Calculated properties

ScAl₂Si₂ [#164]
functional: PET-OMAD-S (machine-learned potential)
elastic stiffness constant C44: 56.96 GPa
Poisson's ratio from the Hill-averaged bulk and shear moduli: 0.286
longitudinal wave speed cL in a polycrystal: 6.998 km/s
aggregate shear-wave velocity VS: 3.829 km/s
θD^el: 484.3 K

ScYN₂ [#164]
functional: PBEsol
elastic stiffness constant C44: 141.9 GPa
Poisson's ratio from the Hill-averaged bulk and shear moduli: 0.203
longitudinal wave speed cL in a polycrystal: 8.404 km/s
aggregate shear-wave velocity VS: 5.129 km/s
θD^el: 722.4 K

Mg₄NiCu [#97]
functional: PBEsol
elastic stiffness constant C44: 33.55 GPa
Poisson's ratio from the Hill-averaged bulk and shear moduli: 0.304
longitudinal wave speed cL in a polycrystal: 5.364 km/s
aggregate shear-wave velocity VS: 2.844 km/s
θD^el: 367.0 K

Li2HgSiSe4 [I-42m]
functional: PET-OMAD-S (machine-learned potential)
elastic stiffness constant C44: 12.78 GPa
Poisson's ratio from the Hill-averaged bulk and shear moduli: 0.331
longitudinal wave speed cL in a polycrystal: 3.303 km/s
aggregate shear-wave velocity VS: 1.661 km/s
θD^el: 193.6 K

Ta2WB2 [P4/mbm]
functional: PET-MAD-S 1.6 (machine-learned potential)
elastic stiffness constant C44: 187.3 GPa
Poisson's ratio from the Hill-averaged bulk and shear moduli: 0.180
longitudinal wave speed cL in a polycrystal: 5.502 km/s
aggregate shear-wave velocity VS: 3.437 km/s
θD^el: 489.6 K

ScGa₄AlN₆ [#156]
functional: PET-OMAD-S (machine-learned potential)
elastic stiffness constant C44: 54.40 GPa
Poisson's ratio from the Hill-averaged bulk and shear moduli: 0.301
longitudinal wave speed cL in a polycrystal: 7.359 km/s
aggregate shear-wave velocity VS: 3.925 km/s
θD^el: 575.3 K

BeAg₂SnTe₄ [#121]
functional: PET-OMat-S (machine-learned potential)
elastic stiffness constant C44: 20.99 GPa
maximum zone-centre vibrational frequency of the computational cell: 432.5 cm⁻¹
Poisson's ratio from the Hill-averaged bulk and shear moduli: 0.331
longitudinal wave speed cL in a polycrystal: 3.296 km/s
aggregate shear-wave velocity VS: 1.656 km/s
θD^el: 176.0 K

SrCuPF [#129]
functional: PET-MAD-S 1.6 (machine-learned potential)
elastic stiffness constant C44: 41.08 GPa
Poisson's ratio from the Hill-averaged bulk and shear moduli: 0.304
longitudinal wave speed cL in a polycrystal: 4.958 km/s
aggregate shear-wave velocity VS: 2.633 km/s
θD^el: 339.7 K

YPdP [#216]
functional: LDA
elastic stiffness constant C44: 45.61 GPa
Poisson's ratio from the Hill-averaged bulk and shear moduli: 0.359
longitudinal wave speed cL in a polycrystal: 5.288 km/s
aggregate shear-wave velocity VS: 2.483 km/s
θD^el: 310.2 K

CaLuS₂ [#123]
functional: PET-OMAD-S (machine-learned potential)
elastic stiffness constant C44: 26.15 GPa
Poisson's ratio from the Hill-averaged bulk and shear moduli: 0.288
longitudinal wave speed cL in a polycrystal: 4.632 km/s
aggregate shear-wave velocity VS: 2.528 km/s
θD^el: 308.0 K

NbMo₃ [#123]
functional: PET-OMAD-S (machine-learned potential)
elastic stiffness constant C44: 63.93 GPa
Poisson's ratio from the Hill-averaged bulk and shear moduli: 0.342
longitudinal wave speed cL in a polycrystal: 5.822 km/s
aggregate shear-wave velocity VS: 2.852 km/s
θD^el: 379.9 K

RbAlIn₂Cl₆ [#146]
functional: PBEsol
elastic stiffness constant C44: 6.33 GPa

RbCdP [#194]
functional: PET-OMAD-S (machine-learned potential)
elastic stiffness constant C44: 13.54 GPa
Poisson's ratio from the Hill-averaged bulk and shear moduli: 0.230
longitudinal wave speed cL in a polycrystal: 3.654 km/s
aggregate shear-wave velocity VS: 2.164 km/s
θD^el: 231.2 K

Fe₂Pd₂Al [#166]
functional: PET-OMat-S (machine-learned potential)
elastic stiffness constant C44: 53.33 GPa
Poisson's ratio from the Hill-averaged bulk and shear moduli: 0.344
longitudinal wave speed cL in a polycrystal: 4.967 km/s
aggregate shear-wave velocity VS: 2.421 km/s
θD^el: 338.6 K

CaAgPO₄ [#82]
functional: MACE-MPA-0 (machine-learned potential)
elastic stiffness constant C44: 10.41 GPa
Poisson's ratio from the Hill-averaged bulk and shear moduli: 0.403
longitudinal wave speed cL in a polycrystal: 4.567 km/s
aggregate shear-wave velocity VS: 1.842 km/s
θD^el: 240.0 K

Zr₂Pt₂GeSi [#160]
functional: PET-OMat-S (machine-learned potential)
elastic stiffness constant C44: 56.79 GPa
Poisson's ratio from the Hill-averaged bulk and shear moduli: 0.321
longitudinal wave speed cL in a polycrystal: 4.944 km/s
aggregate shear-wave velocity VS: 2.540 km/s
θD^el: 314.5 K

alpha-AlF₃ [#167]
functional: PET-OMAD-S (machine-learned potential)
elastic stiffness constant C44: 64.41 GPa
maximum zone-centre vibrational frequency of the computational cell: 686.3 cm⁻¹
Poisson's ratio from the Hill-averaged bulk and shear moduli: -0.022
longitudinal wave speed cL in a polycrystal: 5.996 km/s
aggregate shear-wave velocity VS: 4.284 km/s
θD^el: 617.3 K

V₄SnB₂Se [#187]
functional: PET-MAD-S 1.6 (machine-learned potential)
elastic stiffness constant C44: 129.2 GPa
Poisson's ratio from the Hill-averaged bulk and shear moduli: 0.206
longitudinal wave speed cL in a polycrystal: 6.556 km/s
aggregate shear-wave velocity VS: 3.988 km/s
θD^el: 554.2 K

RbAgS [#187]
functional: MACE-MPA-0 (machine-learned potential)
elastic stiffness constant C44: 13.64 GPa
Poisson's ratio from the Hill-averaged bulk and shear moduli: 0.276
longitudinal wave speed cL in a polycrystal: 3.509 km/s
aggregate shear-wave velocity VS: 1.951 km/s
θD^el: 212.7 K

BaPbF4 [P4/mmm]
functional: SevenNet-l3i5 (machine-learned potential)
elastic stiffness constant C44: 20.74 GPa
Poisson's ratio from the Hill-averaged bulk and shear moduli: 0.329
longitudinal wave speed cL in a polycrystal: 3.933 km/s
aggregate shear-wave velocity VS: 1.985 km/s
θD^el: 247.2 K

TaNbCo₃Ag [#160]
functional: SevenNet-l3i5 (machine-learned potential)
elastic stiffness constant C44: 25.97 GPa
Poisson's ratio from the Hill-averaged bulk and shear moduli: 0.373
longitudinal wave speed cL in a polycrystal: 4.414 km/s
aggregate shear-wave velocity VS: 1.986 km/s
θD^el: 274.8 K

YZr2Au [P4mm]
functional: MACE-MPA-0 (machine-learned potential)
elastic stiffness constant C44: 41.52 GPa
Poisson's ratio from the Hill-averaged bulk and shear moduli: 0.307
longitudinal wave speed cL in a polycrystal: 3.875 km/s
aggregate shear-wave velocity VS: 2.045 km/s
θD^el: 236.9 K

Ta8Cu [I4/mmm]
functional: PET-OMat-S (machine-learned potential)
elastic stiffness constant C44: 62.93 GPa
Poisson's ratio from the Hill-averaged bulk and shear moduli: 0.378
longitudinal wave speed cL in a polycrystal: 3.980 km/s
aggregate shear-wave velocity VS: 1.760 km/s
θD^el: 227.1 K

ZnFe₇N₂ [#139]
functional: PET-OMat-S (machine-learned potential)
elastic stiffness constant C44: 37.67 GPa
Poisson's ratio from the Hill-averaged bulk and shear moduli: 0.353
longitudinal wave speed cL in a polycrystal: 5.809 km/s
aggregate shear-wave velocity VS: 2.766 km/s
θD^el: 414.6 K

YScPt₄Al₂ [#187]
functional: PET-OMat-S (machine-learned potential)
elastic stiffness constant C44: 45.78 GPa
Poisson's ratio from the Hill-averaged bulk and shear moduli: 0.337
longitudinal wave speed cL in a polycrystal: 4.247 km/s
aggregate shear-wave velocity VS: 2.104 km/s
θD^el: 267.6 K

ZrAgSn [#107]
functional: MACE-MPA-0 (machine-learned potential)
elastic stiffness constant C44: 36.29 GPa
Poisson's ratio from the Hill-averaged bulk and shear moduli: 0.386
longitudinal wave speed cL in a polycrystal: 3.602 km/s
aggregate shear-wave velocity VS: 1.551 km/s
θD^el: 188.6 K

CdHg₂STe₂ [#156]
functional: PBEsol
elastic stiffness constant C44: 12.28 GPa
Poisson's ratio from the Hill-averaged bulk and shear moduli: 0.359
longitudinal wave speed cL in a polycrystal: 3.014 km/s
aggregate shear-wave velocity VS: 1.411 km/s
θD^el: 150.4 K

Ca2CN2O [R-3m]
functional: MACE-MPA-0 (machine-learned potential)
elastic stiffness constant C44: 14.98 GPa
Poisson's ratio from the Hill-averaged bulk and shear moduli: 0.341

Ba₂SrLa₄O₉ [#146]
functional: MACE-MPA-0 (machine-learned potential)
elastic stiffness constant C44: 18.88 GPa
maximum zone-centre vibrational frequency of the computational cell: 579.7 cm⁻¹
mixing enthalpy with respect to R3 Ba₃La₄O₉ and R3 Sr₃La₄O₉: -1.140 meV atom⁻¹
Poisson's ratio from the Hill-averaged bulk and shear moduli: 0.349
longitudinal wave speed cL in a polycrystal: 4.704 km/s
aggregate shear-wave velocity VS: 2.264 km/s

Ni₂PdSn [#194]
functional: PET-OMat-S (machine-learned potential)
elastic stiffness constant C44: 25.63 GPa
Poisson's ratio from the Hill-averaged bulk and shear moduli: 0.422
longitudinal wave speed cL in a polycrystal: 4.268 km/s
aggregate shear-wave velocity VS: 1.571 km/s
θD^el: 216.2 K

RbNaAsH [#156]
functional: PET-OMat-S (machine-learned potential)
elastic stiffness constant C44: 5.10 GPa
Poisson's ratio from the Hill-averaged bulk and shear moduli: 0.261
longitudinal wave speed cL in a polycrystal: 2.930 km/s
aggregate shear-wave velocity VS: 1.666 km/s
θD^el: 182.3 K

Ta2NbV3C3 [P3m1]
functional: PET-OMat-S (machine-learned potential)
elastic stiffness constant C44: 65.80 GPa
Poisson's ratio from the Hill-averaged bulk and shear moduli: 0.322
longitudinal wave speed cL in a polycrystal: 5.912 km/s
aggregate shear-wave velocity VS: 3.030 km/s
θD^el: 435.0 K